Calculated properties

We ran r²SCAN on LaAlTeSe (space group P1) (2 + 2 superlattice) and found that its conduction-band effective mass is 0.43 m_0.
When K2TaNbO6 (space group R3m, rhombohedral) (2/2 SL) is calculated with HSE, the conduction-band effective mass is 0.62 m_0.